First-principles data

Formula; Space group; System; Method; Remark; Result; lab value
TlNaFr₂F₆; Fm3̄m, #225; neutral point defect V_Tl, 40-atom cell; r²SCAN; -; total spin magnetic moment of the cell 3 μ_B; -
Co₃SrBaO₅; Imm2, #44; -; OFR2; doubtful: it includes the strain energy of another functional's geometry; mixing enthalpy with respect to Immm Sr₂Co₃O₅ and Immm Ba₂Co₃O₅ 12.10 meV per atom; -
La₅Mg₄Sr; P4/mmm, #123; point defect Zr_La (8-fold site), 1 in 20; GGA-PBEsol; doubtful; energy of substitution 0.8 eV; -
CuGeAsS (112̄0) surface; R3m, #160; 9.6 Å film; r2SCAN-L; -; computed band gap 0.2 eV; -
YHBrI; P6₃mc, #186; freestanding sheet, 1 layer; r2SCAN+rVV10; doubtful; E_vac − E_CBM 2.5 eV; -
AgScNa₂Cl₆; R3, #146; neutral point defect V_Cl (site 1 of 2), 30-atom cell; GGA-PBEsol; -; maximum site-projected spin moment 0.258 μ_B; -
SnPd₄Ni₂Sr₂; C2, #5; -; r²SCAN; -; "average nearest-neighbor distance around Pd (CN = 9) 2.823 Å; average nearest-neighbor distance around Ni (CN = 9) 2.818 Å"; -
Pd₃Mo; I4/mmm, #139; neutral point defect Mo_Pd (site 2 of 2), 36-atom cell; r²SCAN; -; "mean radial displacement of the defect's first coordination shell (positive outward) -0.015 Å; largest displacement magnitude among host-lattice atoms 0.078 Å"; -
Na₃Sr₃Sb₂Bi; -; thin film exposing the (101̄0) face, about 14 Å thick (on the ordered crystal's own axes), with Ca for the outermost Sr; HISS; -; E_vac − E_CBM 2.4 eV; -
TaTi₂ZrN₄; P2/m, #10; point defect F_N (next to 2 Ta, 3 Ti and 1 Zr), 1 in 16; r²SCAN; -; energy of substitution -0.3 eV; -
NbTe₄; P4/mcc, #124; -; r2SCAN+SOC; -; computed band gap 0.0 eV; band gap = 0 eV (metallic, no gap)
ScIrCoGa; F-43m; -; GGA-PBEsol; -; mean density of states in a window of roughly ±0.4 eV centred on E_F 0.358 states/eV per atom; -
Ag4Cu5; P3m1; Au substituting for Ag (site 3 of 4), 25% Au; r²SCAN; -; "unit cell dimension a 2.767 Å; c 19.45 Å; average of the 12 shortest interatomic distances from the doping site 2.742 Å; relative change in volume per atom 0.626 %"; -
Co₃Ti₂Sc; P4/mmm, #123; point defect Au_Co (13-fold site), 1 in 12; r²SCAN; -; energy of substitution 0.1 eV; -
natrochalcite-type NaH₃Co₂Mo₂O₁₀; -; point defect F_O (next to 1 Mo), 1 in 20; HSEsol; -; "computed widest band gap in the vicinity of the Fermi level 2.409 eV; computed E_LUMO − E_HOMO 2.409 eV; total spin magnetic moment of the cell 11 μ_B; maximum site-projected spin moment 2.682 μ_B"; -
LaAgCuZn3; P-6m2; neutral He interstitial, 36-atom cell, from the pure elements; GGA-PBEsol; -; formation enthalpy 1.2 eV; -
TlSbTe₂; C2/m, #12; -; r²SCAN; -; "isotropic shear modulus μ (Hill approximation) 20.03 GPa; E_VRH 49.90 GPa; ν_H 0.245; longitudinal wave velocity of the polycrystalline aggregate 2.901 km/s; v_t (polycrystal) 1.685 km/s; Debye temperature derived from elastic moduli 171.5 K"; -
SnCu₂Sc₂ (110) surface; Cmmm, #65; 3.9 Å film; r2SCAN+SOC; doubtful; mean density of states in a window of roughly ±0.2 eV centred on E_F 0.985 states/eV per atom; -
In₂La₃Ge (101̄0) surface; P3̄m1, #164; 4.7 Å film; PET-MAD-S 1.6 (machine-learned potential); -; E_surf 0.9 J/m2; -
AgScSe₂ (001) surface; P2₁2₁2₁, #19; 13.1 Å film; GGA-PBEsol; -; E_surf 0.5 J/m2; -
Ga₃Co₂Mn; P4/mmm, #123; -; GGA-PBEsol; -; net magnetization 0.4 μB per atom; -
SnPbLa₂O₆; R3, #146; point defect Cl_O (3-fold site), 1 in 24; vdW-DF-C09; -; "computed widest band gap in the vicinity of the Fermi level 1.624 eV; computed E_LUMO − E_HOMO 0.000 eV"; -
Au4Ag3Bi; Pmma; neutral Au-on-Ag antisite (site 1 of 3), 32-atom cell, from the pure elements; GGA-PBEsol; -; formation enthalpy 0.1 eV; -
SnMgF₆ (112̄0) surface; R3̄, #148; 8.0 Å film; r²SCAN; -; computed band gap 5.7 eV; -